Computed values

## Ti₄Cd₅N₃ (space group P-3m1)
r²SCAN results
ρ: 7.45 g/cm3
formation energy with respect to competing phases: 35 meV atom⁻¹
cohesive energy of the solid: 4.21 eV atom⁻¹
DOS at EF: 0.50 per eV per atom